With ωB97M-V/SMD//B3LYP-D4, we obtain for INT3 of HF$_{2}$⁻ attack on the Mo-O bond of the MoO$_{2}$(OH)-OMoO$_{2}$OH cluster model of MoO$_{3}$ in aqueous solution (2 further explicit waters, etchant at 1 mol/L, a path on which the metal first binds the new group; at this point: with the bond whole and a new group other than water on the metal) a Wiberg bond index (WBI) for the Mo-O bond to the departing group of 0.20, an IAO charge on the central Mo atom of 1.97 e and an IAO charge q(O) of the leaving atom of -0.85 e.

Calculations on the intermediate in the aqueous cleavage of the Mo-O bond of MoO2(OH)-OMoO2OH (a cluster model of MoO3) by F⁻ (2 further explicit waters, etchant at 1 mol/L, a path on which the metal first binds the new group; at this point: with the bond whole and a new group other than water on the metal) with ωB97M-V/SMD//B3LYP-D4 yield a Wiberg bond index (WBI) for the Mo-O bond to the departing group of 0.75, an IAO charge on the central Mo atom of 1.92 e, an IAO charge q(O) of the leaving atom of -0.83 e and a WBI(Mo–F, new bond) of 0.55.